{"formula": "CaCuZnAl", "sg": "R3m, #160", "xc": "HISS", "density of states within about 0.4 eV of the Fermi level [states/eV per atom]": 0.319}